Simulation summary

bare (001) surface of monoclinic HfO2, surface Hf atom (bonded to 6 O; 0.9 Å below the adsorbate-free surface's top heavy atom) beside reacted AlMe2(OiPr) (split into C4H10AlO (on Hf and O) and CH3 (on Hf)), coverage = 0.95/nm2 by HSE06 ΔSCF on r²SCAN+rVV10 geometries (remark: its lab check passed, but had no case like this; the surface is metastable, as it has a lower form; other products may be lower; less sure for a transition metal in a compound) → ΔBE(Hf 4f7/2) vs. the substrate peak 0.11 eV
Si(100)(2×1) with H–Si–Si–H dimers after taking up 5.1 × 10¹⁴ HCl/cm², recoil ejection of Cl from the surface, outward normal impulse on an outermost chlorine atom bound to 1 surface silicon atom, 1.18 nm² simulation cell at 0 K by r²SCAN (remark: this method missed its lab check on differences between elements' cohesive energies) → ΔE for removal of neutral Cl to infinity (all atoms frozen) 4.46 eV